Q: What does HSE06 at r²SCAN's lattice give for the C(O)–Y(Hf) center in monoclinic HfO2 (charge +2, at a 3-fold site of O, C1 symmetry, local vibrational mode: the 2nd highest of 2, mainly a stretch of O-C) (remark: its lab check passed, but had no case like this)?
A: The harmonic frequency ω is 965 1/cm.

Q: What does PBEsol give for the band of the antisymmetric C-H stretch of CH3 bonded to Ga (4 modes per cell) at the reacting site after the step Hf-O-H* + GaMe3 → Hf-O-GaMe2* + CH4 (earlier: HfCl4 binds at O-H and loses Cl as HCl, then H2O replaces the grafted group's Cl with OH, releasing HCl (three times)) on SiO2(101) (α-cristobalite, 4.9 single silanols/nm²) (1.6 nm² cell) (remark: such values missed their lab check in r2SCAN+rVV10; the product may have lower forms)?
A: The intensity-weighted harmonic frequency ΣI_iω_i/ΣI_i is 3051 1/cm.

Q: What does rev-vdW-DF2 give for the band of the symmetric C-H stretch of CH3 bonded to Ga (one mode per cell) at the reacting site after the step AlMe2* → AlMe* + Me* (earlier: AlMe3 monomer dissociates at its bond to Me) on bare a-InGaZnO4 (1.2 nm² cell) (remark: such values missed their lab check in r2SCAN+rVV10; one small patch, and a learned potential made the glass; the product may have lower forms)?
A: The harmonic frequency ω is 2950 1/cm.

Task: estimate the rev-vdW-DF2 result for the band of the in-plane vibration of H bonded to three Ru (the lower in wavenumber of 2 such; one mode per cell) at the reacting site before the step SiH3* → SiH2* + H* (earlier: SiH4 dissociates at its bond to H) on bare Ru(0001) surface (1.0 nm² cell) (remark: such values missed their lab check in r2SCAN+rVV10; other bonds also changed, which the equation doesn't show).
Answer: harmonic frequency ω 669 1/cm